Calculated properties

r²SCAN+rVV10 predicts that At4 Pb1 Sn1 [P2/m, no. 10] has an electron mass within layers of 0.18 m_e, an electron density of states mass of 0.24 m_e, an effective density of conduction states at 300 K of 2.9e+18 per cm³, a distance to the next conduction band of 0.94 eV, a hole mass of 0.68 m_e and a hole mass within layers of 0.90 m_e. r²SCAN+rVV10 shifted to the HSE06 gap gives C6H6BBrO2 [P-1] an onset of direct absorption at 1 per μm of 4.62 eV, a theoretical onset above band gap of 0.04 eV, an onset of direct absorption at 10 per μm of 4.71 eV, a direct absorption at 589 nm of 0.00 per μm and an efficiency of an ideal solar cell 0.5 μm thick by direct absorption of 0.0 %. r2SCAN predicts that Sc4Ge2C [I4/mmm] has a permittivity at 633 nm (ε1) of 7.7 and a permittivity at 633 nm (ε2) of 19. r2SCAN gives Ag1 Pt5 [Cmmm, no. 65] a bulk modulus of 237 GPa.